First-principles data

With HISS, we obtain for Eu2MgZnAl6 (space group C222) (+1.5% biaxial strain in the (100) plane) a magnetic moment of 1.41 μB per atom.

Calculations on PtPd3Ni4 (space group I4/mmm, #139) with vdW-DF-cx yield a magnetic moment of 0.53 μB per atom.

With HSEsol, we obtain for Mn2IrZn2PtAl2 (space group P-4m2, #115) a magnetic moment of 1.01 μB per atom.

With DFT-LDA, we obtain for TiMoWO9 (space group P4mm, #99) a magnetic moment of 0.00 μB per atom.

Calculations on NpRh2Ge2 (space group I4/mmm, #139) with AM05 yield a magnetic moment of 0.82 μB per atom.

Calculations on SrCaRu2O6 (space group P4/mmm) with WC yield a magnetic moment of 0.35 μB per atom.

With GGA-PBEsol, we obtain for NpNi2Si2 (space group I4/mmm, #139) (+2.25% biaxial strain in the (110) plane) (remark: doubtful) a magnetic moment of 0.00 μB per atom.

With r²SCAN, we obtain for CoAu2AgIn (space group P3m1, #156) a magnetic moment of 0.33 μB per atom.

With GGA-PBEsol, we obtain for Mn3Cu (space group Pmmn) (-2.25% uniaxial strain along [001], other dimensions held) (remark: doubtful) a magnetic moment of 0.13 μB per atom.

Calculations on IrCo2PtSi4 (space group Pmmm) with DFT-LDA yield a magnetic moment of 0.00 μB per atom.

Calculations on Ni7Al (space group I4/mmm, #139) with MS0 yield a magnetic moment of 0.54 μB per atom.

With GGA-PBEsol, we obtain for Mg2Sc2Co (space group I4/mmm) (at 8 GPa) (remark: doubtful: the k-mesh, or the interpolation on it, may be too coarse) a magnetic moment of 0.11 μB per atom.

Calculations on CrPt7 (space group I4/mmm) (+3% uniaxial strain along [001]) with r²SCAN yield a magnetic moment of 0.43 μB per atom.

With DFT-LDA, we obtain for MnFeRhGe (space group F-43m, #216) (-2.4% biaxial strain in the (111) plane) a magnetic moment of 1.01 μB per atom.

Calculations on Nb2VMn3 (space group P63/mmc, #194) (spins parallel) with WC (remark: doubtful) yield a magnetic moment of 0.38 μB per atom.

With TASK, we obtain for Co3Ni3GeSi5 (space group Pmm2, #25) (-1.5% biaxial strain in the (001) plane) a magnetic moment of 0.12 μB per atom.

Calculations on FeTa2Ga2 (space group P4/mbm, #127) with r²SCAN yield a magnetic moment of 0.45 μB per atom.

With GGA-PBEsol, we obtain for Nb2CoSb (space group P21/m, #11) a magnetic moment of 0.18 μB per atom.

With r²SCAN, we obtain for Cu2NiMoO6 (space group R3) (on the lattice of Mn2NiMoO6) a magnetic moment of 0.25 μB per atom.

Calculations on Co5Ni (space group Cmmm, #65) with PBEsol+SOC yield a magnetic moment of 1.47 μB per atom.

Calculations on Hf5Fe4Ga (space group P4/mmm, #123) with r²SCAN yield a magnetic moment of 0.18 μB per atom.

With HSE, we obtain for KWOsO6 (space group P312, #149) a magnetic moment of 0.33 μB per atom.

With r²SCAN, we obtain for TlMnBr3 (space group Pm-3m, #221) (on the lattice of TlMnCl3) a magnetic moment of 0.00 μB per atom.

Calculations on Co4Ag3Al (space group Cm, #8) (spins ferromagnetic) with r²SCAN-L yield a magnetic moment of 0.80 μB per atom.

With PBEsol+U+SOC, we obtain for EuAg2Ga2 (space group I4/mmm, #139) a magnetic moment of 1.44 μB per atom.

Calculations on Zr2FeIr (space group P4/mmm) (spins up-up-down) with rev-vdW-DF2+SOC yield a magnetic moment of 0.10 μB per atom.

Calculations on AgNaMnTe2 (space group F222) with r²SCAN yield a magnetic moment of 0.00 μB per atom.

With GGA-PBEsol, we obtain for Mn2W5 (space group C2/m, #12) (on the lattice of V2W5) a magnetic moment of 0.30 μB per atom.

With AM05, we obtain for CaScMn2Ge2 (space group P-3m1, #164) (spins 120° spiral) a magnetic moment of 0.00 μB per atom.

With PBEsol+SOC, we obtain for Eu2O2Se (space group P-3m1) (+4.5% uniaxial strain along [11-20]) a magnetic moment of 2.39 μB per atom.

Calculations on NpO2F2 (space group R-3m, #166) (+3% uniaxial strain along [11-20], other dimensions held) with BEEF-vdW yield a magnetic moment of 0.20 μB per atom.

Calculations on FeCoNi3 (space group R3m) (at 16 GPa) with r²SCAN yield a magnetic moment of 1.31 μB per atom.